MS-B86bl gives a Ge_{Fe}× center (site 2 of 2) in Fe6 Ga1 Ge1 (P6̄m2, no. 187) (24-atom cell) a DOS near E_F (about ±0.4 eV) of 0.629 states/eV per atom, a spin polarisation in the vicinity of the Fermi level of -22.81 %, a net spin magnetic moment per cell of 39.34 μB and a highest spin moment of any atom of 2.425 μB.
HISS predicts that the (010) surface of RbCl2F (Cm) (9.2 Å film) has a VBM depth below vacuum of 7.9 eV.
GGA-PBEsol gives As2 B1 In3 Sb2 (Cm, no. 8) a Debye temperature (elastic) of 248.6 K.
rMS-RPBEl predicts that a Te_{As} center in As1 In4 N2 Sb1 (Pmm2, no. 25) (1 in 4) (remark: doubtful: it includes the strain energy of another functional's geometry) has a substitutional energy of 0.1 eV.
r²SCAN predicts that Ga2 Ge1 Pd8 (Immm, no. 71) has a DOS near E_F (about ±0.4 eV) of 0.398 states/eV per atom.
RS-DDH predicts that a Cd_{Sb} center in P1 Sb1 Sn1 Sr2 (P1̄, no. 2) (1 in 6) has a computed largest gap near E_F of 0.436 eV, a computed energy separation between the highest filled and lowest empty states of 0.436 eV and a net spin magnetic moment per cell of 1 μB.
HSE06 gives a Vac_{As}× center in Al3 As1 Ga1 N3 (P3m1, no. 156) (32-atom cell, from the pure elements) (remark: doubtful: it includes the strain energy of another functional's geometry) a defect formation enthalpy ΔH_f of -0.3 eV.
r2SCAN+SOC gives Cd substituting for In in SrScPt2In (I-4m2) (1 in 5) a substitutional energy of 0.6 eV.
GGA-PBEsol predicts that the (1 0 0) Al4 Np1 surface (Imma, no. 74) (8.8 Å film) (remark: not the ground state; doubtful) has a surface energy per unit area of 1.4 J/m².
PET-OMat-S (machine-learned potential) predicts that B1 Sb2 Ti6 (P6̄2m, no. 189) has a formation energy from the elements of -0.5 eV per atom.
r²SCAN gives YAlSn2 (P4/mmm) a DOS near E_F (about ±0.4 eV) of 0.433 states/eV per atom.
HISS gives the (1 0 0) Ag1 F3 K1 surface (Pnma, no. 62) (12.3 Å film) a computed band gap of 0.0 eV.
HSE06 predicts that a Si_{B} center in B1 C4 Li1 N4 (P4̄3m, no. 215) (1 in 4) (remark: doubtful: it includes the strain energy of another functional's geometry) has a substitutional energy of 3.6 eV.
BEEF-vdW predicts that RhAl2 (I4/mmm) has a DOS near E_F (about ±0.4 eV) of 0.337 states/eV per atom.
HSE06 gives the (1 1 0) Al1 Ir1 Pd1 Zr1 surface (F4̄3m, no. 216) (4.5 Å film) a workfunction of 3.8 eV.
r²SCAN gives Br5 Cs2 I1 Ti1 (I4mm, no. 107) a unit-cell parameter a of 7.813 Å and a lattice constant c of 10.89 Å.
SevenNet-l3i5 (machine-learned potential) predicts that a Mn_{Ni} center in Ga1 Ni4 Sc1 (F4̄3m, no. 216) (1 in 16) has a substitutional energy of 0.3 eV.
GGA-PBEsol gives Pd6 Si1 Zn1 (I4/mmm, no. 139) a V/N of 14 Å³ per atom.
GGA-PBEsol predicts that Au2 S2 Sn1 Te1 (Cmc2₁, no. 36) has an effective mass of electrons of 0.32 m_0.
HISS gives Ca1 O6 Te1 Zr1 (P312, no. 149) a computed largest gap near E_F of 5.606 eV and a computed energy separation between the highest filled and lowest empty states of 5.606 eV.
r²SCAN gives a neutral Ni vacancy (site 2 of 4) in TaFe2Ni9 (P4/mmm) (48-atom cell, from the pure elements) a defect formation enthalpy ΔH_f of 1.7 eV.
MACE-MPA-0 (machine-learned potential) gives Al1 Co2 W1 (P4/mmm, no. 123) a lowest optical phonon frequency at Γ (imaginary shown as negative) of 126.7 cm-1.
r2SCAN+D3(BJ)-ATM predicts that a Be_{Ga} center (site 2 of 3) in As7 Ga6 In1 (Imm2, no. 44) (1 in 12) has a substitutional energy of 0.8 eV.
GGA-PBEsol predicts that the (1 0 0) Ru2 V5 surface (C2/m, no. 12) (4.6 Å film) has a surface energy per unit area of 3.4 J/m².